Simulation summary

With r²SCAN, we obtain for the point defect O_As in CuAu-type InGaAs2 (ordered model with indium and gallium on alternate (001) planes (actual alloy mostly disordered), defect charge +1) (remark: such values missed their lab check; one k-point can split like atoms by about 0.3 eV) an As 3d initial-state CLS (binding-energy scale, perfect-crystal reference) of one atom at a distance of 3.6 Å from the defect centre of 0.09 eV, an initial-state As 3d BE shift vs. the perfect crystal (avg. of 2 atoms, 3.8 Å from defect center) of 0.21 eV, an initial-state As 3d BE shift vs. the perfect crystal (avg. of 2 atoms, 3.9 Å from defect center) of 0.15 eV, an initial-state As 3d BE shift vs. the perfect crystal (avg. of 2 atoms, 4.1 Å from defect center) of 0.29 eV, an initial-state As 3d BE shift vs. the perfect crystal (avg. of 2 atoms, 4.3 Å from defect center) of 0.26 eV and an initial-state As 3d BE shift vs. the perfect crystal (avg. of 2 atoms, 4.6 Å from defect center) of 0.36 eV.
Calculations on interstitial Li in zinc-blende GaAs [F-43m] (charge +1) with r²SCAN (remark: such values missed their lab check; one k-point can split like atoms by about 0.3 eV) yield an initial-state As 3d BE shift vs. the perfect crystal (avg. of 4 atoms, 2.5 Å from defect center) of 0.36 eV and an initial-state As 3d BE shift vs. the perfect crystal (avg. of 5 atoms, 4.7 Å from defect center) of 0.21 eV.